DFT results

Crystal, Space group, Theory, Result
Pb3Zr5Se, "P63/mcm, #193", r2SCAN, shear modulus 63 GPa; Young modulus 159 GPa
RbHgFeF6, F-43m, r2SCAN+U, total magnetic moment per atom 0.0 μB/atom
thallous selenide (Tl2Se), "P31m, #157", r2SCAN+rVV10, bulk modulus B_0 22 GPa
EuBeH4, Cmcm, PBE, volume per atom 11 Å3/atom